Formula  Symmetry  Method  net spin moment [Bohr magnetons per atom]
BaSrTiRuO6  F-43m  HSE03  0.20